Calculated properties

compound; space group; theory; mixing enthalpy with respect to Cmmm SrCaI₄ and Cmmm BaCaI₄ [meV/atom]
Ca₂SrBaI₈; Immm; PBEsol+D3(BJ); 1.635